r²SCAN gives P at the (11-21)[1-100] symmetric tilt grain boundary in hcp Ru (one solute atom per 0.84 nm²) (remark: not checked against measurements; the host has moments that may be an artifact) a surface binding energy of the solute relative to a substitutional site in bulk Ru, negative for binding, at the most stable site on either fracture surface of -3.39 eV.